Calculated properties

Crystal  Space group  Theory  Static dielectric constant κ
Au2HPS4  P1  DFT (PBEsol)  7.7